DFT results

Formula  Space group  Case  Method  Remark  Result
NH2/NH-terminated β-Si3N4(0001) (6.0 NH2 nm⁻², 6.0 NH nm⁻²)  -  band of the bend of NH bonded to two Si (the 3rd highest in wavenumber of 4 such; one mode per cell) at the reacting site after the step N-H* + Si(nPr)Cl3 → N-Si(nPr)Cl2* + HCl, 1.5 nm² per periodic cell  PBEsol  such values missed their lab check in r2SCAN+rVV10; the product may have lower forms  harmonic wavenumber 1138 cm-1
amorphous SiO2 with 4.1 OH/nm²  -  tetraisopropoxohafnium adsorbed on a full inhibitor layer of acetic acid (bound by AcOH + OH* → C2H3O2* + H2O; 3.4 per nm²), less one molecule per cell,, in-plane cell area 1.45 nm²  HSE06-D3(BJ)//r2SCAN+rVV10  not checked against measurements; one patch of a glass that a learned potential made; the slab has a lower form  molecular adsorption energy (negative if bound) -1.58 eV
low-density amorphous InGaZnO4 (5.53 g/cm³)  -  O atom (bonded to 1 In, 1 Ga and 1 Zn at 1.83 to 2.14 Å), melt-quench model no. 8, without defects  LAK on r2SCAN geometries  such values missed their lab check; a learned potential made the glass  quadrupole coupling C_Q of ¹⁷O 4.98 MHz
diamond cubic silicon  Fd-3m, #227  substitutional platinum neighboring oxygen at an interstitial site, charge +1, spin 1/2, about Cs symmetry, nucleus: Pt with 4 Si at 2.33 to 2.37 Å, part of the defect and with the most spin  r2SCAN on HSE06 geometries  probably depends on the cell's size  net spin on the atom (in its Voronoi cell) 0.144 electrons
reaction Ru(dmbd)* + O* → Ru* + CH3C(CH2)C(CH2)(CH3)O* on Ru(10-11)  -  dmbd: 2,3-dimethylbutadiene  optB88-vdW//rev-vdW-DF2  the same calculation in rev-vdW-DF2 missed its lab check; the saddle is only one stage's, and another may be higher; DFT didn't follow the whole path  activation barrier from the separately adsorbed reactants 2.65 eV
Gd-doped monoclinic Hf0.5Zr0.5O2 (P21/c) with Gd on 6.25% of cation sites and charge-compensating vacancies on 1.56% of O sites  -  epitaxial constraint: polar phase (001), biaxial strain -2%, orientation of lowest energy for this phase, 1 SQS, Hf15Zr15Gd2O63  r2SCAN+rVV10  -  effective coordination number of Gd 6.7; mean bond length of Gd 2.272 Å; effective coordination number of Hf 6.5; mean bond length of Hf 2.105 Å; effective coordination number of Zr 6.5; mean bond length of Zr 2.119 Å
α-alumina  R-3c, #167  carbon-for-aluminum substitution neighboring a fluorine-for-oxygen substitution, charge +2, C1 symmetry, local vibrational mode: the 2nd highest of 3  PBEsol at r2SCAN's lattice  its lab check passed, but had no case like this  harmonic wavenumber 1376 cm-1
reaction Mo((CH3)3CN)2(N(CH3)2)2* → Mo((CH3)3CN)(N(CH3)2)2* + (CH3)3CN* on Mo(110) precovered with 3.4 N(CH3)2 per nm²  -  slab cell with a surface area of 1.75 nm²  RPBE//rev-vdW-DF2  it binds differently on the clean surface  energy of the transition state less that on the clean surface, both relative to the gas 6.88 eV
alpha-germanium  -  substitutional ruthenium, net magnetization 0 μB (q = 0), 1 μB (q = -1)  HISS  this method missed its lab check  transition level above valence band (0/-1) 0.86 eV; transition level below conduction band (0/-1) 0.21 eV
vacancy of oxygen at the 180-degree domain wall on (010) in polar orthorhombic (Pca21) HfO2  -  tetragonal mode in phase across the wall, in-register polar layers, 0 charge state, defect position (0.25, 0.25, 0.25) in nonpolar parent cell units, O site of coordination number 4, one defect every 53 Å² of wall  LDA on r2SCAN+rVV10 geometries  not checked against measurements  binding energy to the wall (positive if they attract) -0.002 eV; size of its energy difference between the two domains 0.002 eV
4H-SiC  P63mc  Ni on Si's site, 4H polytype, hexagonal (h) Si site, charge -1, 3 unpaired electrons  r2SCAN  -  displacement of Ni from the lattice site 0.00 Å
an isolated pair of neutral Ge and Se atoms  -  lowest electronic state found, classical scattering by the repulsive part of the potential, by centre-of-mass energy  scalar-relativistic MP2  not checked against measurements  momentum-transfer cross section (at 100 eV) 3.88 Å²; momentum-transfer cross section (at 300 eV) 2.43 Å²